First-principles data

(010) slab in vacuum with 10 cation layers cleaved from bulk θ-Al2O3 (space group C2/m), 6 adsorbed H2O per face per 64 Å² surface unit cell, indices based on a 11.8 × 2.9 × 5.6 Å unit cell by r²SCAN+rVV10 (remark: not checked against measurements) -> longitudinal surface stress along the 5.61 Å edge of the surface cell (negative if compressive) -0.74 N/m, τ_⊥ (surface stress normal to the 5.61 Å cell edge, tension positive) -0.82 N/m, shear surface stress abs(f_12) (axis 1 along the 5.61 Å lattice vector) 0.36 N/m